Computed values

1. Y4Ga4O11 (space group P1): perturbation theory (r2SCAN) electronic dielectric constant supplied to AMSET 4.9
2. Ag₂HgSiSe₄ (space group #121): perturbation theory (r2SCAN) electronic dielectric constant supplied to AMSET 9.2
3. CaZn₂P₂ (space group #164), temperature: 600, bands: hse06, carriers: holes, doping: 19: perturbation theory (r2SCAN) electronic dielectric constant supplied to AMSET 9.6
4. cubic aluminum monophosphide: perturbation theory (r2SCAN) electronic dielectric constant supplied to AMSET 7.3
5. Ge₂TeS₂ (space group #9), temperature: 600, bands: hse06, carriers: holes, doping: 19: perturbation theory (r2SCAN) electronic dielectric constant supplied to AMSET 6.4
6. Y2CSe (space group P63/mmc), temperature: 600, bands: hse06, carriers: electrons, doping: 19: perturbation theory (r2SCAN) electronic dielectric constant supplied to AMSET 12.3
7. Li₂CuSb (space group #216): perturbation theory (r2SCAN) electronic dielectric constant supplied to AMSET 14.6
8. BaMg₂Sb₂ (space group #164): perturbation theory (r2SCAN) electronic dielectric constant supplied to AMSET 8.8
9. alpha-Al2O3 (space group R-3c): perturbation theory (r2SCAN) electronic dielectric constant supplied to AMSET 3.1
10. 2H-AgGaO2 (space group P63/mmc): perturbation theory (r2SCAN) electronic dielectric constant supplied to AMSET 5.6
11. Zn2AsI (space group I-42d): perturbation theory (r2SCAN) electronic dielectric constant supplied to AMSET 7.0
12. Cu₂MgGeSe₄ (space group #121): perturbation theory (r2SCAN) electronic dielectric constant supplied to AMSET 9.4
13. Mg₄ZnSe₅ (space group #82), temperature: 600, bands: hse06, carriers: electrons, doping: 19: perturbation theory (r2SCAN) electronic dielectric constant supplied to AMSET 4.6
14. cristobalite-type boron arsenate: perturbation theory (r2SCAN) electronic dielectric constant supplied to AMSET 2.9
15. lead orthoarsenate (space group #15): perturbation theory (r2SCAN) electronic dielectric constant supplied to AMSET 4.0
16. Ba₄ZrO₆ (space group #167): perturbation theory (r2SCAN) electronic dielectric constant supplied to AMSET 4.1
17. Na3TeF (space group Pm-3m), temperature: 900, bands: hse06, carriers: holes, doping: 19: perturbation theory (r2SCAN) electronic dielectric constant supplied to AMSET 3.7
18. RbZn(SO₄)Cl (space group #14): perturbation theory (r2SCAN) electronic dielectric constant supplied to AMSET 2.4
19. HgGa₄As₄Se (space group #160): perturbation theory (r2SCAN) electronic dielectric constant supplied to AMSET 11.8
20. GaS₂ (space group #2), temperature: 900, bands: hse06, carriers: electrons, doping: 19: perturbation theory (r2SCAN) electronic dielectric constant supplied to AMSET 4.9
21. orthorhombic germanium(II) selenide: perturbation theory (r2SCAN) electronic dielectric constant supplied to AMSET 12.7
22. Ba₂InO₃F (space group #129): perturbation theory (r2SCAN) electronic dielectric constant supplied to AMSET 3.6
23. Ag2GeS3 (space group Cmc21): perturbation theory (r2SCAN) electronic dielectric constant supplied to AMSET 7.2
24. AgCuHgSiTe₄ (space group #82): perturbation theory (r2SCAN) electronic dielectric constant supplied to AMSET 11.9